1. Cd2ZnSe2S(110) surface (Cmc2_1, #36), terminated by ZnS over CdSe, from the bulk band edges: r2SCAN+rVV10 ionization potential 6.05 eV
2. MgGa2F6 (C2/c), (11-1) surface, ending in half a plane of Ga2F2 over Ga, from the bulk band edges: r²SCAN ionization potential 7.33 eV